Calculations on thermal ALD of Mo3Si on Si-terminated Mo3Si(110) from MoH2Cp2, then SiCl4, then H2 (doses: 10 Pa for 2 s then 100 Pa for 10 s then 100 Pa for 10 s, with 5 s purges) with a mean-field microkinetic model on optB88-vdW//rev-vdW-DF2 (worse than guessing on published processes) (remark: this model missed its lab check; growth from the precursor alone may be false; the model has no sink for the precursor's carbon, so any that stays limits growth; no growth of Mo3Si, with solid C favoured; that may be false, as this functional puts deposition too far uphill; not yet steady) yield a net Mo gain per ALD cycle at a substrate temperature of 100 °C of 0.00 atoms/nm² and a net Si gain per ALD cycle at a substrate temperature of 100 °C of 0.044 atoms/nm².

With a mean-field microkinetic model on rev-vdW-DF2 (worse than guessing on published processes), we obtain for thermal ALD of Mo on Mo(110) from MoO2(acac)2, then CO (doses: 10 Pa for 2 s then 100 Pa for 10 s, with 5 s purges, acac: acetylacetonate) (remark: this model missed its lab check; the model has no sink for the precursor's carbon, so any that stays limits growth; no growth of Mo, with solid C favoured; that may be false, as this functional puts deposition too far uphill; not yet steady) a net Mo gain per ALD cycle at a substrate temperature of 100 °C of 0.00 atoms/nm².

With a mean-field microkinetic model on RPBE//rev-vdW-DF2 (worse than guessing on published processes), we obtain for thermal AB-cycle ALD of MoSi2 (A = MoF5, B = SiH2I2) on Si-terminated tetragonal MoSi2(112) (doses: 10 Pa for 2 s then 100 Pa for 10 s, with 5 s purges) (remark: this model missed its lab check; growth from the precursor alone may be false; saturation is unsure, as dense layers rebuild the surface; etching; that may be false, as this functional puts deposition too far uphill; etching may be this functional's error) a net Mo gain per ALD cycle at a substrate temperature of 400 °C of -0.32 atoms/nm² and a net Si gain per ALD cycle at a substrate temperature of 400 °C of -0.64 atoms/nm².